Calculated properties

CH4* on Al-terminated θ-CuAl2(001) precovered by CH3* at 4.1 nm⁻², 1.46 nm² cell
functional: rev-vdW-DF2
remark: this method missed its lab check on clean surfaces; the surface itself rearranges
energy of adsorption (negative = exothermic): -0.21 eV
adsorption energy penalty vs. the clean surface (positive = weaker binding): -0.08 eV

hydroxylated m-HfO2(-111) slab with 2.3 singly coordinated and 2.3 bridge-bonded OH groups per nm² of surface, surface O atom (bonded to 3 Hf, and to Si of the adsorbate; 1.0 Å below the adsorbate-free surface's top heavy atom) beside reacted SiCl4 (split into Cl3Si (on Hf and O) and Cl (on Hf)), coverage 0.76 per nm²
functional: PBEsol ΔSCF on r2SCAN+rVV10 geometries
remark: its lab check passed, but had no case like this; other products may be lower
O 1s BE (vs. E_vac of the adsorbate-free surface, one-point calibration to experiment): 536.25 eV
E_B(O 1s) − E_B(substrate O 1s): 0.90 eV

solid C18H40Cl2N2Si4, molecular crystal, space group P21/c, 2 formula units per primitive cell
functional: r2SCAN+rVV10//rev-vdW-DF2
remark: the same calculation in rev-vdW-DF2 missed its lab check on differences between like compounds
static sublimation energy without vibrational contributions: 137.6 kJ/mol
heat of sublimation at 298 K (approximated as static energy − 2RT): 132.6 kJ/mol

a regular Si-N bond near the interface of Si3N4 on the polar faces of GaN, 1.1 Å into the amorphous Si3N4 from interface 2, the N face, (000-1), of GaN against Si3N4, total charge 0, reaction: Si-N + H2O → Si-OH + H-N
functional: RPBE
remark: one path at one site in one model; the bonds that change differ from those named; an end point may not be fully relaxed; may include a change elsewhere in the stack; more than one step, with one saddle converged; not checked against measurements
forward activation energy: 1.69 eV

interstitial C at the coincidence interface of tetragonal MoSi2(110) with bcc Ta(110), one solute atom per 1.06 nm², matched at 3:7 surface cells, rotated by 24.7°, Ta strained by 1.4% and -3.1%
functional: RPBE
remark: the same calculation in r2SCAN missed its lab check; an idealized interface, with no sites tried inside the Ta; the conductor would break within itself first
Δ(2γ_int) per solute atom in the Rice-Wang model, solute on the MoSi2 fracture surface (negative = embrittling): 0.68 eV

Sr10Al4Si6O (#71), r2SCAN structure, axes a < b < c
functional: r2SCAN+SOC
ballistic conductance per unit area across the (111) plane: 0.117 ×10¹⁵ S/m²

gas-phase reaction NbBr5 → NbBr4 + Br
functional: RPBE//PBE0-D3(BJ)
remark: not checked against measurements
enthalpy of reaction at 298 K: 203.0 kJ/mol

amorphous phase of In-Ga-Zn-O with 2:1:1 cation stoichiometry, Zn atom (bonded to 4 O; 3.08 Å from the defect) at an O vacancy (charge +2; the missing O was bonded to 1 In and 2 Ga; nearest metals In at 2.0 Å, Ga at 2.6 Å, Ga at 2.7 Å, Zn at 3.1 Å and Zn at 3.3 Å)
functional: DFT (r2SCAN)
remark: not checked against measurements; a learned potential made the glass; without the cell's charged background, about 0.2 eV higher per unit of positive charge; with the core hole its sign may differ
initial-state Zn 1s core-level binding energy shift relative to the Zn average in the defect-free film: 0.07 eV
change in the atom's initial-state Zn 1s binding energy on introducing the defect: 0.30 eV

beta-Si3N4 (P63/m), interstitial Si, charge -3, C3h symmetry
functional: PBEsol at r2SCAN's lattice
average Si–Si bond length over 3 bonds to the defect Si: 2.361 Å

protolytic elimination of H2 from SiH(CH3)3 + HCl to form SiCl(CH3)3 in the gas phase
functional: transition-state theory with Eckart tunneling on ωB97M-V//ωB97X-D3(BJ)
remark: this method missed its lab check on rates
log₁₀[k_∞(100 °C)/(cm³ molec⁻¹ s⁻¹)]: -30.8
log₁₀[k_∞(200 °C)/(cm³ molec⁻¹ s⁻¹)]: -27.0
log₁₀[k_∞(300 °C)/(cm³ molec⁻¹ s⁻¹)]: -24.5
log₁₀[k_∞(400 °C)/(cm³ molec⁻¹ s⁻¹)]: -22.7

amorphous phase of In-Ga-Zn-O with 1:3:2 cation stoichiometry, H atom (neighbours Ga at 1.63 Å (which has 3 O), Zn at 1.71 Å (3 O); nearest O at 2.50 and 2.77 Å; H at 2.27 Å) at an O vacancy holding two H (charge 0; as two H on metals; the missing O was bonded to 2 Ga and 1 Zn; nearest metals Ga at 1.9 Å, Ga at 2.0 Å, Zn at 2.2 Å, Ga at 3.1 Å and Ga at 3.2 Å)
functional: DFT (r2SCAN)
remark: such values missed their lab check, which had only other elements; a learned potential made the glass
²H C_Q: 0.094 MHz
η (EFG): 0.10

oxidative attack of H2O2 on the Si–Ge bond of the SiH(GeH3)2–GeH3 cluster model of SiGe in water, 3 further explicit waters, etchant at 1 mol/L, one-step oxidation
functional: ωB97M-V/SMD//B3LYP-D4
remark: this method missed its lab check
electronic energy of the reactant complex relative to the isolated reactants: -23.5 kJ/mol
electronic energy of the transition state relative to the separated reactants (Si-O forms, Ge-O forms, Si-Ge breaks, O-O breaks and 3 H transfers): 96.2 kJ/mol
electronic energy of the product complex relative to the isolated reactants: -446.2 kJ/mol

gaseous Mg(NEtMe)(OH), name: (ethylmethylamido)(hydroxo)magnesium
functional: ωB97M-V without VV10//ωB97X-D3(BJ)
remark: not checked against measurements
α_iso (static, electronic): 11.1 Å³

Al (aluminum) (#225), in shear on (110) along [001], other stresses relaxed
functional: DFT (PBEsol)
shear stress (true) at 1.4% applied shear strain: 0.52 GPa
shear stress (true) at 3.5% applied shear strain: 1.29 GPa
shear stress (true) at 7% applied shear strain: 2.56 GPa
shear stress (true) at 10.5% applied shear strain: 3.86 GPa
shear stress (true) at 14% applied shear strain: 5.06 GPa
shear stress (true) at 17.5% applied shear strain: 6.21 GPa

adsorption structure of CH4 on unterminated cubic TaN(100), distorted, coverage 0.65 per nm², intact
functional: r2SCAN+rVV10
remark: the thin slab distorts; the surface is metastable, as it has a lower form
deformation energy of the surface: 0.01 eV
adsorbate deformation energy: 0.01 eV
interaction energy of the deformed adsorbate and surface: -0.27 eV
adsorption energy contribution from nonlocal vdW correlation: -0.16 eV
change in vibrational zero-point energy (ZPE) due to adsorption: 0.03 eV
highest normal-mode wavenumber of the adsorbate in the harmonic approximation: 3151 cm-1

gas-phase dissociative ionization e⁻ + SnMe2(CF3) → SnMe2⁺ + CF3 + 2 e⁻
functional: PBE0-D3(BJ)//ωB97X-D3(BJ)
remark: not checked against measurements
thermochemical threshold at 0 K: 9.23 eV

amorphous phase of In-Ga-Zn-O with 1:2:1 cation stoichiometry, O atom (bonded to 1 In and 2 Ga; 2.67 Å from the defect) at an O vacancy holding one H (charge -1; as H on metal; the missing O was bonded to 1 In, 2 Ga and 1 Zn; nearest metals Ga at 1.6 Å, In at 1.8 Å, Ga at 2.1 Å, Zn at 2.6 Å and Zn at 3.6 Å)
functional: DFT (r2SCAN)
remark: such values missed their lab check; a learned potential made the glass; metals trap two of the electrons, and in HSE06 such forms are almost never as stable as charge +1
¹⁷O QCC (C_Q): 6.10 MHz
η (EFG): 0.40

bare (0001)-oriented cobalt surface, surface Co atom (bonded to 2 H and 9 Co; 0.1 Å above the adsorbate-free surface's top heavy atom; one of 2 alike) beside reacted H2 (split into 2 × H (on Co)), coverage 1.19 per nm²
functional: PBEsol ΔSCF on r2SCAN+rVV10 geometries
remark: other products may be lower; about the mean of a spin-split line
E_B(Co 2p3/2) − E_B(substrate Co 2p3/2): -0.18 eV

single K atom on freestanding 1T-HfSe2 monolayer with one Se vacancy in the top Se layer, where it lands from below
functional: r2SCAN+rVV10
Bader charge of K: 0.89 e
Hirshfeld spin moment of K: 0.00 μ_B
net spin moment: 1 μ_B
shortest potassium–selenium distance: 3.19 Å

AlHI(ads) on Cu(111)
functional: rev-vdW-DF2
remark: an adsorbate has partly split
net Bader charge of the adsorbate: 0.61 e
adsorption-induced work function change at a coverage of one adsorbate per 0.9 nm²: -0.18 eV
upper end of the adsorbate's harmonic vibrational spectrum: 1866 cm-1

gas-phase reaction PdBr → Pd + Br
functional: ωB97M-V//PBE0-D3(BJ)
remark: not checked against measurements
ΔH_diss(298 K) of the bond: 219.3 kJ/mol
Gibbs free energy change of the reaction at 298 K and 1 bar: 195 kJ/mol
Gibbs free energy change of the reaction at 500 K and 1 bar: 179 kJ/mol
Gibbs free energy change of the reaction at 700 K and 1 bar: 162 kJ/mol

3-atom platinum nucleus on clean WC(0001) (W-terminated), lowest form found, unreacted with the surface
functional: r2SCAN+rVV10
remark: this method missed its lab check
E_b/n relative to isolated adatoms (positive = attractive): 0.08 eV
binding energy of one atom to the rest of the adsorbed cluster, relative to an isolated adatom (positive if bound): 0.21 eV
energy per metal atom referenced to the bulk phase of the metal: -0.68 eV
cluster binding energy per atom with respect to atoms in vacuum (> 0 if bound): 6.79 eV

gas-phase reaction AlH2(OiPr) → AlH + iPrOH
functional: CCSD(T)//PBE0-D3(BJ)
remark: not checked against measurements
one-step activation enthalpy at 298 K: 295.6 kJ/mol

6-atom Cu cluster on Ru(0001), with a full layer of H in fcc hollows, unreacted with the surface
functional: RPBE
remark: the same calculation in r2SCAN+rVV10 missed its lab check
energy of the heaped or upright form less the flat-lying form: -0.18 eV